Simulation summary

| Crystal | Symmetry | Theory | Result |
|---|---|---|---|
| Ca2Au6Sb | P-3m1 | r2SCAN | bulk modulus 86 GPa |
| orthorhombic Ru<sub>4</sub>NbTi<sub>3</sub> | #47 | r2SCAN | reflectance (λ = 450 nm) 64 %; reflectance (λ = 550 nm) 58 %; reflectance (λ = 633 nm) 57 %; reflectance (λ = 650 nm) 57 % |
| monoclinic InKO | #12 | r2SCAN + SOC | magnitude of the valence-band spin splitting 0.00 meV; α (VB spin splitting) 0.00 eV Å; magnitude of the conduction-band spin splitting 0.00 meV; conduction-band spin-splitting coefficient α 0.00 eV Å |
| CuSn(SO4)2 | P-1 | r2SCAN+U | V/N 11.8 A^3/atom |
| monoclinic LiGeSbO<sub>5</sub> | #15 | r2SCAN | E<sub>form</sub> -1.82 eV atom⁻¹ |
| eta-Fe<sub>6</sub>Mo<sub>6</sub>C | - | r2SCAN | Drude plasma frequency 2.38 eV; rms electron group velocity at E<sub>F</sub> 1.93 ×10⁵ m/s; ρ<sub>0λ</sub> product 18.7 ×10⁻¹⁶ Ω m²; transport spin polarization P<sub>t</sub> 17 % |
| triclinic Ti<sub>5</sub>La<sub>4</sub>Te<sub>3</sub>O<sub>24</sub> | #1 | r2SCAN | Te 5s orbital occupancy per atom 1.0; centre of gravity of the occupied Te 5s states with respect to the top of the valence band -9.37 eV; Te 5p orbital occupancy per atom 1.4; centre of gravity of the occupied Te 5p states with respect to the top of the valence band -5.89 eV; O 2p orbital occupancy per atom 4.9; centre of gravity of the occupied O 2p states with respect to the top of the valence band -3.17 eV |
| K2CdO2 | Pbcn | r2SCAN | modulus of rigidity (G) 18.2 GPa; Young's modulus of elasticity 48.4 GPa; Poisson's ratio 0.33; density 3.88 g/cm3; hydrostatic bulk modulus 45.9 GPa; universal anisotropy index A^U 0.65 |
| LiAg2IBr2 | Cmc21 | r2SCAN+rVV10 | zz component of the I electric-field-gradient tensor in its principal axis system -13.0 ×10²¹ V/m²; EFG asymmetry parameter η at the I site 0.21; absolute value of the nuclear quadrupole coupling constant of iodine 216 MHz; position of the highest-frequency peak in the iodine NQR spectrum 64.1 MHz; zz component of the Br electric-field-gradient tensor in its principal axis system -7.78 ×10²¹ V/m²; EFG asymmetry parameter η at the Br site 0.46 |
| Li2Rh2US6 | C2/m | r2SCAN | hole mass along the b-axis 7.1 m0; m* of holes at 4° from the normal to (100) 13 m0; hole effective mass m<sub>h</sub>* at 4° from [001] 22 m0 |
| rhombohedral AlAgCu<sub>2</sub>Y<sub>4</sub> | #166 | r2SCAN | Drude plasma frequency 3.37 eV; rms electron group velocity at E<sub>F</sub> 3.84 ×10⁵ m/s; ρ<sub>0λ</sub> product 18.0 ×10⁻¹⁶ Ω m²; lowest plasma frequency ω<sub>p</sub> 3.21 eV; highest plasma frequency ω<sub>p</sub> in any direction 3.45 eV; resistivity–mean free path product along the best axis 17.3 ×10⁻¹⁶ Ω m² |
| orthorhombic Np<sub>3</sub>Se<sub>5</sub> | #62 | r2SCAN | electron DOS mass m<sub>de</sub> 8.6 m0; 300 K effective density of conduction-band states N<sub>C</sub> 6.3e+20 per cm³; energy separation to the next conduction band of the same spin 0.00 eV; energy of the opposite-spin conduction band minimum above the CBM 0.77 eV; m<sub>h</sub> 1.9 m0; density-of-states mass m<sub>d</sub>* for holes 2.0 m0 |
| tetragonal SnAl<sub>2</sub>Ag<sub>9</sub> | #123 | r2SCAN | V/N 17.4 A^3/atom |
| MnPt2Zn6 | C2/m | r2SCAN | DOS at E<sub>F</sub> 0.26 per eV per atom |
| orthorhombic Rb<sub>2</sub>SbF<sub>5</sub> (rubidium pentafluoroantimonate) | #63 | r2SCAN | theoretical bandgap energy 5.33 eV |
| tetragonal Sn<sub>2</sub>Ba<sub>4</sub>F | #139 | r2SCAN | reflectance (λ = 450 nm) 32 %; reflectance (λ = 550 nm) 34 %; reflectance (λ = 633 nm) 39 %; reflectance (λ = 650 nm) 39 % |